DFT results

- bare monoclinic ZrO2(001), ordered monolayer of the amine C6H7N (R-NH2 → RNH2*, R = phenyl), 3.73 molecules per nm², 1 per cell: optB88-vdW on rev-vdW-DF2 geometries (remark: this kind of calculation missed its lab check; such changes were mostly too negative; the surface may rebuild to a lower form) work function shift ΔΦ on coating (vacuum-level step, excluding band bending) -1.68 eV
- alpha-GaN, Pt dopant on a Ga site (Pt_Ga), charge +1, spin 1, about Cs symmetry, nucleus: Ga with 4 N at 1.93 to 1.99 Å, 3.16 Å from the atom with the most spin, mean of 2 alike: DD-PBE0 on HSE06 geometries (remark: the ground state is unsure; the isotropic part lacks core polarization) isotropic hyperfine parameter a(⁶⁹Ga) -9.99 MHz, ⁶⁹Ga anisotropic hyperfine parameter b (A∥ = a + 2b) 0.46 MHz